First-principles data

| crystal | case | method | clamped-ion e33 [C/m2] | e33, ionic part [C/m2] | clamped-ion elastic modulus C33 [GPa] |
|---|---|---|---|---|---|
| polar orthorhombic HfO2 (space group Pca2_1) with 12.5% of the cations replaced by Gd and 12.5% by Ta | stress-free, one quasi-random Hf24Gd4Ta4O64 cell, single domain, axis 1 the long one and 3 along the polarization as counted from fluorite | r²SCAN+rVV10 | 0.62 | -2.34 | 442 |
| polar orthorhombic (Pca21) Hf0.5Zr0.5O2 with Ga on 6.25% of the cation sites and compensating vacancies on 1.56% of the O sites | (001) film at +1% biaxial strain, one quasi-random Hf15Zr15Ga2O63 cell, single domain, axis 1 the long one and 3 along the polarization as counted from fluorite | r²SCAN+rVV10 | 0.55 | -2.09 | 431 |